Calculated properties

Gd₃VO₅(OH)₃ (space group No. 11) | r²SCAN+U | oxygen 2p occupation number per atom 4.9 | O 2p-band center vs. VBM (occupied states) -3.92 eV | hydrogen 1s occupation number per atom 0.3 | H 1s-band center vs. VBM (occupied states) -7.27 eV
rubidium lanthanum uranium sulfide (Rb₃La₃US₈) (space group No. 166) | r²SCAN+rVV10 | uranium 5f occupation number per atom 2.8 | U 5f-band center vs. VBM (occupied states) -0.94 eV | sulfur 3p occupation number per atom 4.8 | S 3p-band center vs. VBM (occupied states) -2.67 eV
C₁₆H₁₂N₂O₆Zn (space group No. 2) | r²SCAN+rVV10 | carbon 2p occupation number per atom 2.7 | C 2p-band center vs. VBM (occupied states) -4.89 eV | oxygen 2p occupation number per atom 4.8 | O 2p-band center vs. VBM (occupied states) -3.30 eV
intermetallic Ba₂Sr₄Ca₃ (space group No. 12) | r2SCAN meta-GGA | barium 5p occupation number per atom 6.0 | centre of gravity of the occupied Ba 5p states with respect to the Fermi energy -14.52 eV
intermetallic BaPtIn₂Sn (space group No. 107) | r2SCAN meta-GGA | barium 5p occupation number per atom 6.0 | centre of gravity of the occupied Ba 5p states with respect to the Fermi energy -13.70 eV | platinum 5d occupation number per atom 9.1 | centre of gravity of the occupied Pt 5d states with respect to the Fermi energy -3.11 eV | indium 5s occupation number per atom 1.3 | centre of gravity of the occupied In 5s states with respect to the Fermi energy -5.41 eV
intermetallic BaY₄Au₅ (space group No. 123) | r2SCAN meta-GGA | barium 5p occupation number per atom 6.0 | centre of gravity of the occupied Ba 5p states with respect to the Fermi energy -14.19 eV | yttrium 4d occupation number per atom 2.2 | centre of gravity of the occupied Y 4d states with respect to the Fermi energy -2.62 eV | gold 5d occupation number per atom 9.6 | centre of gravity of the occupied Au 5d states with respect to the Fermi energy -4.95 eV
intermetallic Y₄Ag₃In₂ (space group No. 12) | r2SCAN meta-GGA | yttrium 4d occupation number per atom 2.1 | centre of gravity of the occupied Y 4d states with respect to the Fermi energy -2.01 eV | silver 4d occupation number per atom 9.7 | centre of gravity of the occupied Ag 4d states with respect to the Fermi energy -5.33 eV | indium 5s occupation number per atom 1.2 | centre of gravity of the occupied In 5s states with respect to the Fermi energy -5.87 eV
Hf4N3 (space group R3m) | r2SCAN meta-GGA | hafnium 5d occupation number per atom 2.6 | centre of gravity of the occupied Hf 5d states with respect to the Fermi energy -3.35 eV | nitrogen 2p occupation number per atom 4.1 | centre of gravity of the occupied N 2p states with respect to the Fermi energy -5.49 eV